Simulation summary

compound & space group & system & functional & reflectance at 633 nm by DMFT [%] & absorption coefficient at 633 nm by DMFT [per μm] & photon energy at which an insulator's absorption reaches 5 per μm by DMFT [eV] & solar absorptance of a 200 nm film by DMFT [%] \\
\hline
rhombohedral CrMoO$_{3}$ & R3c, #161 & double counting: following, bands: r2scan, kelvin: 600, wavelength: 633 & r²SCAN+DMFT at 600 K with no U on the anions & 25 & 16.6 & 1.2 & 79 \\
Ni3GeO6 & R3 & double counting: following, bands: r2scan, kelvin: 600, wavelength: 633 & r²SCAN+DMFT at 600 K with no U on the anions & 20 & 12.2 & 1.1 & 79 \\